Calculated properties

r2SCAN+rVV10 gives the etch step (*O)3SiF + PF5(g) → (*O)2SiF2 + *OPF4 (PF5 breaking the Si-O back bond) on a-SiO2 (4.1 OH/nm²) (reacting Si: initial d(Si-F) = 1.56 Å, d(Si-O) = 1.61, 1.62, 1.63 Å, 1.61 Å bond broken, 1.45 nm² supercell) (remark: one patch of a glass that a learned potential made; one site of one small amorphous model; the surface is metastable, as it has a lower form) a Si-F distance at the transition state (a bond that the reaction forms) of 1.78 Å, a O-P distance at the transition state (a bond that the reaction forms) of 1.86 Å, a scissile F–P bond length in the transition structure of 1.84 Å and a scissile Si–O bond length in the transition structure of 1.79 Å.

rev-vdW-DF2//r2SCAN+rVV10 gives MoO2Cl2 adsorbed on a full inhibitor layer of methoxytrimethylsilane (bound by SiMe3(OMe) → SiC4H11O* + ½ H2; 2.6 per nm²), less one molecule per cell, on bare Mo(110) (1.54 nm² cell) (remark: not checked against measurements) an adsorption energy for molecular (undissociated) adsorption, negative if favorable of -5.02 eV.

binary-encounter-Bethe (BEB) theory on Hartree-Fock orbitals with an ωB97M-V threshold gives gaseous PCl2(OiPr) (name: dichloro(isopropoxy)phosphine) (remark: not checked against measurements) a maximum total electron-impact ionization cross section of 17.7 Å² and an energy of the electron-impact ionisation cross-section maximum of 76 eV.

ωB97M-V/SMD//B3LYP-D4 with 12 explicit outer waters and a learned potential's vibrations gives the aqueous conversion of [Te(OH)3(H2O)2]⁺ (square pyramidal, singlet) to [Te(OH)3(H2O)3]⁺ (octahedral, singlet) (liquid water as the balancing species) (remark: not checked against measurements; unsure by about 10 kJ/mol) a ΔG⦵ at 25 °C of 11.0 kJ/mol.

r2SCAN+rVV10//rev-vdW-DF2 predicts that SiH2* -> SiH* + H* on δ-Ni2Si(100) with Ni termination, in the b < a < c setting (remark: the same calculation in rev-vdW-DF2 missed its lab check; the surface itself rearranges) has an activation energy (Ea) relative to the adsorbed reactant state of 0.41 eV.

PBEsol on r2SCAN+rVV10 geometries gives Sr2ZrO4 in the Ruddlesden-Popper structure (P42/ncm, zero stress, ideal RP cell axes, a ≤ b) (remark: not checked against measurements) a ⟨Z*aa⟩ of O of -2.64 e, an average Born dynamical charge of O along b of -2.64 e and a mean Z*cc(O) of -2.56 e.

optB88-vdW//rev-vdW-DF2 predicts that the surface reaction CHOH_ads → COH_ads + H_ads on single-crystal Co(0001) (remark: not checked against measurements) has a ΔrE for separately adsorbed species of -0.71 eV.

r2SCAN+rVV10//rev-vdW-DF2 gives the surface reaction CF4_ads → CF3_ads + F_ads on single-crystal Ir(111) (remark: the same calculation in rev-vdW-DF2 missed its lab check) an activation energy (Ea) relative to the adsorbed reactant state of 2.04 eV and a transition-state energy referenced to the vapour-phase reactant of 1.79 eV.

DD-PBE0 on HSE06 geometries gives Al on Si's site next to interstitial H in beta-Si3N4 in P63/m (charge -1, spin 1/2, about Cs symmetry, nucleus: Si with 4 N at 1.73 to 1.74 Å, 2.71 Å from the atom with the most spin) (remark: this charge is never the stable one) an atomic spin population (Voronoi partitioning) of -0.001 electrons.

r2SCAN+rVV10 on rev-vdW-DF2 geometries gives an ordered monolayer of the thiol C11H25NS (R-SH → RS* + ½ H2, R = 11-aminoundecyl) on unmodified copper (111) (coverage 3.64 molecules nm⁻², 1 per surface cell) (remark: not checked against measurements; without the metal adatoms that real thiolates bind) an average reaction energy per adsorbate (uncoated surface and gas as reference, negative = favourable) of -2.39 eV.

HSE06 ΔSCF on r2SCAN geometries gives a hydroxyl's O at interstitial H (charge +1) in amorphous gallium-zinc oxide (2:1 Ga:Zn) (remark: a learned potential made the glass; without the cell's charged background, about 0.2 eV higher per unit of positive charge; some sites include a lasting rearrangement of the glass) an average O 1s binding energy shift of 6 sites with respect to the O average in the defect-free film of 1.31 eV, a shift in O 1s core-electron binding energy (ΔCEBE) from the O average of the film without defects, minimum of 6 sites of 0.95 eV and a ΔBE(O 1s) relative to the O mean in the defect-free film (max of 6 sites) of 1.80 eV.

HISS gives a peroxide O-O bond arising from self-trapping of holes (net charge +2) in InGaZnO4 glass cooled at 270 K ps⁻¹ (on atoms within a few Å of an O site at the top of the valence band, originally bonded to Ga at 1.86 Å, Zn at 1.93 Å, In at 2.09 Å, Fermi level at the conduction band minimum, against the perfect film) (remark: a learned potential made the glass; not checked against measurements, and a related check on crystals missed; one site in one model) an E_form, charge state +2 of 4.59 eV.

HSE06 on r2SCAN geometries gives an In atom (neighbours O at 2.13, 2.17, 2.18 and 2.18 Å; nearest metal Zn at 3.11 Å; 2.03 Å from the defect) with the most spin in its sphere at an O vacancy holding one H (charge 0; as H on metal; the missing O was bonded to 2 In and 1 Zn; nearest metals In at 2.0 Å, In at 2.0 Å, Zn at 3.0 Å, Zn at 3.3 Å and In at 3.7 Å) in amorphous In-Zn oxide (In:Zn = 2:1) (remark: not checked against measurements; a learned potential made the glass; it may ionize in a larger cell; this method's Ga and In couplings were 30 to 70% too small in two measured radicals; the isotropic part lacks core polarization; this form is never the stable one in HSE06) an isotropic part of the ¹¹⁵In hyperfine tensor of 4685 MHz, a principal hyperfine parameter Aii of ¹¹⁵In (smallest in magnitude) of 4590 MHz, a ¹¹⁵In hyperfine coupling tensor principal component (intermediate in magnitude) of 4596 MHz and a largest-magnitude eigenvalue of the In-115 hyperfine matrix of 4868 MHz.

DD-PBE0 predicts that N_O in amorphous Ga-Zn oxide (Ga:Zn = 1:2) (O site, d(O–Zn) = 1.90, 1.92, 1.95, 2.04 Å in the pristine structure) (remark: a learned potential made the glass; not checked against measurements, and a related check on crystals missed; one site in one model) has an Ec − ε(+/-) of 1.88 eV and an ε(+/-) − Ev of 2.26 eV.

rev-vdW-DF2 predicts that adsorbed cyclo-C(CHCH2)CHCHCHCH on the (211) surface of rhodium (remark: this method missed its lab check) has a ΔE_form (ref. CH4(g) and H2(g)) of 4.82 eV.

RPBE on r2SCAN geometries predicts that Mo on Ru's site in amorphous Ru46W28N26 (mean over sites) (remark: not checked against measurements; a learned potential made the glass; only 2 sites gave a value) has a substitution energy with bulk Mo and bulk Ru as reference states of -0.53 eV.

DFT-r2SCAN predicts that Ca on Si's site in 4H-SiC in P63mc (on the quasi-cubic site of Si, net spin 2 μB at charge 0 and 1 μB at charge -1) (remark: the spin is unsure) has a mass-weighted structural difference ΔQ = (Σ mi ΔR_i²)^½ between charge states 0 and -1 of 1.01 amu^½ Å and a ΔR_max between charge states 0 and -1 of 0.10 Å.

r2SCAN ΔSCF gives indium on the zinc site complexed with tin on the zinc site (In_Zn–Sn_Zn) in ZnO (charge +1, atom: In with 4 O at 2.07 to 2.12 Å, part of the defect) (remark: such values missed their lab check, which had only other elements) an initial-state contribution to the In 3d core-level shift relative to substitutional In on the Zn site in charge state +1 of -0.03 eV.

RPBE//rev-vdW-DF2 gives the conversion of adsorbed NH2 and adsorbed oxygen into adsorbed NH and adsorbed OH on Al/Co-terminated CoAl(110) (remark: not checked against measurements) a ΔrE for separately adsorbed species of 0.15 eV.

scalar-relativistic r2SCAN predicts that an isolated system of one neutral zirconium atom and one neutral palladium atom (lowest electronic state found, positive when Pd carries the partial positive charge) has a net electric dipole at a pair distance of 0.7 Å of -3.66 D, a net electric dipole at a pair distance of 0.8 Å of -4.37 D, a net electric dipole at a pair distance of 0.9 Å of -4.67 D, a net electric dipole at a pair distance of 1 Å of -4.93 D, a net electric dipole at a pair distance of 1.1 Å of -4.94 D and a net electric dipole at a pair distance of 1.2 Å of -4.55 D.

B2GP-PLYP-D3(BJ)//ωB97X-D3(BJ) predicts that the gas-phase dissociation Co(NH2) → Co + NH2 (remark: not checked against measurements) has a bond strength (BDE, 0 K) of 2.30 eV.

DFT-r2SCAN predicts that an O atom (bonded to 4 In; 3.11 Å from the defect) at an O vacancy holding one H (charge +1; as H on metal; the missing O was bonded to 4 In; nearest metals In at 2.0 Å, In at 2.5 Å, In at 2.6 Å, In at 3.0 Å and In at 3.7 Å) in a-In2O3 (remark: not checked against measurements; a learned potential made the glass; without the cell's charged background, about 0.2 eV higher per unit of positive charge; with the core hole its sign may differ) has an initial-state O 1s binding energy relative to the average for oxygen in the defect-free film of 0.15 eV and an initial-state O 1s core-level binding energy shift relative to the same atom in the defect-free structure of -0.04 eV.

HSE06 + transition-state theory with a kT/h prefactor predicts that an O vacancy near the interface of amorphous SiO2 on amorphous InGaZnO4 (model 2) (1.3 Å into the amorphous InGaZnO4 from interface 2, total charge +1, reaction: H in the O vacancy → the vacancy + H on a nearby anion) (remark: one path at one site in one model; not checked against measurements) has a log10(kf/s⁻¹) with zero-point energy correction at 125 °C of -0.8 and a log10(kf/s⁻¹) with zero-point energy correction at 400 °C of 5.0.

rev-vdW-DF2 predicts that RuCp2 adsorbed on Ru/Si-terminated CsCl-type RuSi(110) (remark: this method missed its lab check) has an E_ads (negative if bound) of -0.60 eV and a formation energy, ΔE_form, using solid Ru, CH4 gas and H2 gas as references of 11.37 eV.

RPBE//r2SCAN+rVV10 gives hydroxylated monoclinic HfO2(-111) at 2.3 terminal and 2.3 bridging OH per 100 Å², after adsorbing 4.6 HF per 100 Å² (A = 1.31 nm² per surface cell) (remark: a rebuilt layer, which a real surface needn't reach) a modification-induced vacuum level shift, measured against the potential deep inside the slab of -0.47 eV.

r2SCAN+rVV10//rev-vdW-DF2 predicts that the elementary step C2H2* → 2CH* on the Ru(0001) surface (remark: the same calculation in rev-vdW-DF2 missed its lab check) has an activation energy (Ea) relative to the adsorbed reactant state of 0.82 eV and a transition-state energy referenced to the vapour-phase reactant of -2.68 eV.

rev-vdW-DF2 gives the reaction CH2C* → CH2* + C* on Al/Rh-terminated RhAl(110) (remark: this method missed its lab check) an activation energy (Ea) relative to the adsorbed reactant state of 2.19 eV.

RPBE on rescaled rev-vdW-DF2 geometries gives Si_Al in Al3Ti(110) (Al termination, depth 4.0 Å) (remark: the same calculation in rev-vdW-DF2 missed its lab check on pure metals) a substitution energy of Si for Al relative to bulk Si and bulk Al of -0.27 eV.

ωB97X-D3(BJ) predicts that gaseous Sn(O2CH)2 (name: bis(formato)tin) has an energy of zero-point vibrations of 1.295 eV.

PBEsol + Boltzmann transport with a constant mean free path predicts that Zr9Ni11 in I4/m (r2SCAN structure) (remark: not checked against measurements) has an orbital MR (B ⊥ I, Bλ = 100 T nm, three-axis average) of 5.2 %, an orbital MR (B ⊥ I, Bλ = 1000 T nm, three-axis average) of 120 %, an orbital Δρ∥/ρ0 averaged over three axes at Bℓ = 100 T·nm of 2.8 % and an orbital Δρ∥/ρ0 averaged over three axes at Bℓ = 1000 T·nm of 37 %.

r2SCAN+rVV10 predicts that polar orthorhombic (Pca21) ZrO2 with Lu on 6.25% of the cation sites and Nb on 6.25% of the cation sites (stress-free, one quasi-random Zr28Lu2Nb2O64 cell, single domain, axis 1 the long one and 3 along the polarization as counted from fluorite) (remark: not checked against measurements) has an elastic modulus C11 of 364 GPa, an elastic modulus C22 of 380 GPa, an elastic modulus C33 of 368 GPa, an elastic modulus C23 of 123 GPa, an elastic modulus C13 of 106 GPa and an elastic modulus C12 of 140 GPa.

PBE0-D3(BJ) gives gaseous IrCp(CO)(SMe2) a minimum Ir-C distance from the central atom to a ligand of 1.809 Å, a maximum centre–ligand Ir–C bond distance of 2.289 Å, a distance from the central Ir to the ligand S atom of 2.249 Å, an intrinsic atomic orbital (IAO) charge of the central Ir atom of 0.42 e and a q_Bader(Ir), central atom of 0.38 e.